According to r²SCAN with HSE06's shift, a-Ge0.44Ti0.37Si0.19O2 (remark: a learned potential made the glass) has a calculated Tauc gap of 4.80 eV and a refractive index at 633 nm of 1.781.
At the r²SCAN with HSE06's shift level, amorphous As18Ge16P7Se59 (remark: a learned potential made the glass) shows a refractive index at 1550 nm of 2.646.
At the DFT (r2SCAN) level, a-Ta0.53Ti0.19Nb0.17Zr0.11O2.35 (remark: a learned potential made the glass) shows a static dielectric constant of 21.5.
According to r²SCAN with HSE06's shift, a-Ge0.47S0.3Te0.23 (remark: a learned potential made the glass) has a refractive index at 1550 nm of 3.798.
At the DFT (r2SCAN) level, amorphous Sn57Zn24Al11Ga8 oxide (remark: a learned potential made the glass) shows a static dielectric constant of 13.3.
At the r²SCAN with HSE06's shift level, amorphous magnesium silicon boron oxynitride (Si/(Mg+Si+B) = 0.39, B/(Mg+Si+B) = 0.16, N/(N+O) = 0.44) (remark: a learned potential made the glass) shows a calculated Tauc gap of 4.91 eV and a refractive index at 633 nm of 1.771.
At the r²SCAN+rVV10 level, amorphous Al58B34Si8 oxide (remark: a learned potential made the glass) shows a density of 2.687 g/cm³, a Young's modulus of 98.6 GPa, a mean coordination of the cations of 4.03, a mean bond length of 1.686 Å and a formation energy of -2.94 eV/atom.
At the DFT (r2SCAN) level, a-Te0.46As0.3Ge0.24 (remark: a learned potential made the glass) shows a static dielectric constant of 20.6.